| formula | case | theory | remark | A_iso(⁷⁵As) [MHz] | ⁷⁵As anisotropic hyperfine constant b (A∥ = a + 2b) [MHz] |
|---|---|---|---|---|---|
| gallium arsenide (GaAs) | Te_As–Ga_As complex, charge 0, spin 1/2, about Cs symmetry, nucleus: As with 4 Ga at 2.43 to 2.49 Å, 3.96 Å from the atom with the most spin, mean of 2 alike | HSE | the isotropic part lacks core polarization; in a test radical the isotropic part was over 25% off the all-electron value | 31.3 | 9.73 |